Computed values

PBEsol run on Sc4S3O4 (space group Amm2) (remark: without LO-TO splitting) finished: top optical phonon = 596 cm-1
PBEsol run on PtAg (space group P-6m2) (remark: without LO-TO splitting) finished: top optical phonon = 189 cm-1
r2SCAN run on Cd3ZnTe4 (space group P-4m2) (remark: without LO-TO splitting) finished: top optical phonon = 175 cm-1
HSE12s run on TaNi2Ga (space group Fm-3m) (remark: without LO-TO splitting) finished: top optical phonon = 200 cm-1